First-principles data

| Crystal | Symmetry | System | Theory | Electron work function [eV] |
|---|---|---|---|---|
| InAu3Sn | Pmmn, no. 59 | (100) face, thickness t = 7.4 Å | r2SCAN meta-GGA | 4.4 |